| Compound | Space group | Case | Theory | Remark | Result |
|---|---|---|---|---|---|
| RuGeSi | P4/nmm | (001) facet, 10.7 Å thin film | WC | doubtful | density of states within about 0.2 eV of the Fermi level 0.324 states/eV per atom |
| Heusler AlAu2Sc | - | (110) facet, 4.6 Å thin film | r2SCAN | doubtful | density of states within about 0.2 eV of the Fermi level 0.491 states/eV per atom |
| Ga3Mg | Pm-3m | (111) facet, 11.9 Å thin film | BEEF-vdW | - | density of states within about 0.2 eV of the Fermi level 0.374 states/eV per atom |
| Au2Pd2V | I4/mmm | - | r²SCAN+SOC | - | density of states within about 0.2 eV of the Fermi level 0.824 states/eV per atom |
| RhIrFeSc | F-43m | - | PBEsol | - | density of states within about 0.2 eV of the Fermi level 0.663 states/eV per atom; mean Fermi velocity 2.699 10⁵ m/s; spin polarisation near the Fermi level -58.26 %; shear modulus (Hill average) 73.33 GPa; Young's modulus (Hill average) 195.8 GPa; elastic constant C11 262.7 GPa |
| Ga2Ti | - | (001) thin film, thickness t ≈ 12 Å | HSE06 | - | density of states within about 0.2 eV of the Fermi level 0.287 states/eV per atom |
| CoVGe | Pnma | (100) facet, 6.0 Å thin film | r²SCAN+rVV10 | - | density of states within about 0.2 eV of the Fermi level 0.711 states/eV per atom |
| NbMo4 | I4/m | (100) surface, 7.1 Å film | r²SCAN+rVV10 | - | density of states within about 0.2 eV of the Fermi level 0.986 states/eV per atom |